{"compound": "In3TiSn2O6", "space_group": "C2/m", "method": "PBEsol+SOC", "total magnetic moment per atom [μ_B/atom]": 0.08}
{"compound": "YAg2Al (110) surface", "space_group": "Fm-3m, #225", "system": "11.9 Å film", "method": "MS0", "DOS near EF (about ±0.2 eV) [states/eV per atom]": 0.478}
{"compound": "Ba2Ga3Si", "space_group": "P-6m2, #187", "method": "SCAN+rVV10", "DOS near EF (about ±0.4 eV) [states/eV per atom]": 0.527}
{"compound": "La2RuFeSi4", "space_group": "Amm2, #38", "system": "neutral iron-on-silicon antisite defect (Fe_Si) (site 2 of 4), 32-atom cell, from the pure elements", "method": "r2SCAN meta-GGA", "remark": "doubtful: it includes the strain energy of another functional's geometry", "defect formation energy [eV]": 2.01}
{"compound": "Hg2Zn2S3Te (11-20) surface", "space_group": "P3m1, #156", "system": "4.0 Å film", "method": "r²SCAN+D4", "EA [eV]": 3.56}
{"compound": "cubic Rb3Bi", "space_group": "Fm-3m", "method": "AM05", "mean atomic volume [Å^3/atom]": 45.8}
{"compound": "KTi2F7", "space_group": "Cmmm", "system": "neutral Ti interstitial, 30-atom cell, from the pure elements", "method": "DFT (PBEsol)", "defect formation energy [eV]": 2.92}
{"compound": "Ga3Al2As2Sb3 (100) surface", "space_group": "I-4m2, #119", "system": "8.4 Å film", "method": "HSE06 hybrid DFT", "remark": "doubtful: the cells may differ in a second way, such as a distortion that only some of them made, so their differences needn't come from the stated change", "theoretical band gap Eg [eV]": 1.29}